r2SCAN run on Ti4Ta2Sn3C4 (P63/mmc), (0001) surface finished: *CO adsorption energy ΔE from r2SCAN = -0.04 eV
r2SCAN run on C2 Hf2 N1 Zr1 (P4/nmm, #129), (001) slab, slab: large finished: *CO adsorption energy ΔE from r2SCAN = -0.55 eV
r2SCAN run on Pd8 Ti1 (I4/mmm, #139) (remark: −2.05 eV on another face) finished: *CO adsorption energy ΔE from r2SCAN = -1.78 eV
r2SCAN run on B2 Pd3 (Ia-3, #206), (111) slab, slab: large finished: *CO adsorption energy ΔE from r2SCAN = -1.16 eV
r2SCAN run on Nb3F7 (Cmce), (010) surface, slab: large finished: *CO adsorption energy ΔE from r2SCAN = -0.61 eV
r2SCAN run on Cu5 O30 V12 (C2/m, #12), (001) slab, slab: large finished: *CO adsorption energy ΔE from r2SCAN = -0.13 eV
r2SCAN run on Ge8 Hf1 Se24 Si3 (P1, #1), (100) slab, slab: large finished: *CO adsorption energy ΔE from r2SCAN = -0.88 eV
r2SCAN run on Cu6 Ga3 S4 Sc2 Si25 Zr17 (Amm2, #38), (001) slab, slab: large finished: *CO adsorption energy ΔE from r2SCAN = -0.84 eV
r2SCAN run on Ir3 Ta2 Zn2 (I4/mmm, #139), (001) slab, slab: large finished: *CO adsorption energy ΔE from r2SCAN = -0.49 eV
r2SCAN run on F7 Tl1 Zr1 (P2_1/c, #14), (100) slab finished: *CO adsorption energy ΔE from r2SCAN = -0.33 eV
r2SCAN run on MgZn2F6 (P42/mnm), (110) surface finished: *CO adsorption energy ΔE from r2SCAN = -0.50 eV
r2SCAN run on Zr16Cd5Ga5N8 (R3m), (0001) surface finished: *CO adsorption energy ΔE from r2SCAN = -0.34 eV